{"formula": "TiNi12Si3", "sg": "P4/mmm", "xc": "r2SCAN", "intraband plasma frequency [eV]": 1.84, "root-mean-square Fermi velocity [×10⁵ m/s]": 1.64, "product of resistivity and mean free path [×10⁻¹⁶ Ω m²]": 27.2, "minimum unscreened plasma frequency [eV]": 1.60, "maximum plasma energy ħω_p [eV]": 1.95, "ρ × λ (best axis) [×10⁻¹⁶ Ω m²]": 25.6}
{"formula": "NbHf", "sg": "No. 129", "xc": "r2SCAN", "intraband plasma frequency [eV]": 5.75, "root-mean-square Fermi velocity [×10⁵ m/s]": 4.26, "product of resistivity and mean free path [×10⁻¹⁶ Ω m²]": 6.70, "minimum unscreened plasma frequency [eV]": 4.25, "maximum plasma energy ħω_p [eV]": 6.36, "ρ × λ (best axis) [×10⁻¹⁶ Ω m²]": 5.42}
{"formula": "Ga6Pd5Y3", "sg": "No. 59", "xc": "r2SCAN", "intraband plasma frequency [eV]": 3.45, "root-mean-square Fermi velocity [×10⁵ m/s]": 4.19, "product of resistivity and mean free path [×10⁻¹⁶ Ω m²]": 19.0, "minimum unscreened plasma frequency [eV]": 2.03, "maximum plasma energy ħω_p [eV]": 4.66, "ρ × λ (best axis) [×10⁻¹⁶ Ω m²]": 11.0}
{"formula": "HfVGe", "sg": "I4/mmm", "xc": "r2SCAN", "intraband plasma frequency [eV]": 3.24, "root-mean-square Fermi velocity [×10⁵ m/s]": 4.52, "product of resistivity and mean free path [×10⁻¹⁶ Ω m²]": 22.3, "minimum unscreened plasma frequency [eV]": 1.46, "maximum plasma energy ħω_p [eV]": 3.83, "ρ × λ (best axis) [×10⁻¹⁶ Ω m²]": 16.4}
{"formula": "Ag6SnSb", "sg": "Pmm2", "xc": "r2SCAN", "intraband plasma frequency [eV]": 4.71, "root-mean-square Fermi velocity [×10⁵ m/s]": 8.51, "product of resistivity and mean free path [×10⁻¹⁶ Ω m²]": 19.8, "minimum unscreened plasma frequency [eV]": 4.21, "maximum plasma energy ħω_p [eV]": 5.40, "ρ × λ (best axis) [×10⁻¹⁶ Ω m²]": 16.4}
{"formula": "Au2BaGe2", "sg": "No. 129", "xc": "r2SCAN", "intraband plasma frequency [eV]": 4.60, "root-mean-square Fermi velocity [×10⁵ m/s]": 6.60, "product of resistivity and mean free path [×10⁻¹⁶ Ω m²]": 16.2, "minimum unscreened plasma frequency [eV]": 3.19, "maximum plasma energy ħω_p [eV]": 5.16, "ρ × λ (best axis) [×10⁻¹⁶ Ω m²]": 12.7}
{"formula": "Ti2Zn5Sn", "sg": "Pbam", "xc": "r2SCAN", "intraband plasma frequency [eV]": 4.00, "root-mean-square Fermi velocity [×10⁵ m/s]": 4.79, "product of resistivity and mean free path [×10⁻¹⁶ Ω m²]": 17.1, "minimum unscreened plasma frequency [eV]": 3.63, "maximum plasma energy ħω_p [eV]": 4.25, "ρ × λ (best axis) [×10⁻¹⁶ Ω m²]": 15.4}
{"formula": "Ga2TaZr", "sg": "No. 62", "xc": "r2SCAN", "intraband plasma frequency [eV]": 3.31, "root-mean-square Fermi velocity [×10⁵ m/s]": 4.34, "product of resistivity and mean free path [×10⁻¹⁶ Ω m²]": 20.7, "minimum unscreened plasma frequency [eV]": 2.78, "maximum plasma energy ħω_p [eV]": 4.16, "ρ × λ (best axis) [×10⁻¹⁶ Ω m²]": 13.1}
{"formula": "Zn2ScCa", "sg": "No. 123", "xc": "r2SCAN", "intraband plasma frequency [eV]": 4.71, "root-mean-square Fermi velocity [×10⁵ m/s]": 5.59, "product of resistivity and mean free path [×10⁻¹⁶ Ω m²]": 12.7, "minimum unscreened plasma frequency [eV]": 3.03, "maximum plasma energy ħω_p [eV]": 5.36, "ρ × λ (best axis) [×10⁻¹⁶ Ω m²]": 9.91}
{"formula": "NiMgSi2", "sg": "No. 63", "xc": "r2SCAN", "intraband plasma frequency [eV]": 4.67, "root-mean-square Fermi velocity [×10⁵ m/s]": 6.42, "product of resistivity and mean free path [×10⁻¹⁶ Ω m²]": 16.9, "minimum unscreened plasma frequency [eV]": 4.28, "maximum plasma energy ħω_p [eV]": 5.03, "ρ × λ (best axis) [×10⁻¹⁶ Ω m²]": 14.7}
{"formula": "Fe3HfGe2", "sg": "No. 194", "xc": "r2SCAN", "intraband plasma frequency [eV]": 3.35, "root-mean-square Fermi velocity [×10⁵ m/s]": 3.34, "product of resistivity and mean free path [×10⁻¹⁶ Ω m²]": 16.1, "minimum unscreened plasma frequency [eV]": 2.68, "maximum plasma energy ħω_p [eV]": 3.64, "ρ × λ (best axis) [×10⁻¹⁶ Ω m²]": 13.6}
{"formula": "ZrMnRbS3", "sg": "No. 63", "xc": "r2SCAN", "intraband plasma frequency [eV]": 2.11, "root-mean-square Fermi velocity [×10⁵ m/s]": 4.33, "product of resistivity and mean free path [×10⁻¹⁶ Ω m²]": 49.8, "minimum unscreened plasma frequency [eV]": 0.18, "maximum plasma energy ħω_p [eV]": 3.09, "ρ × λ (best axis) [×10⁻¹⁶ Ω m²]": 25.0}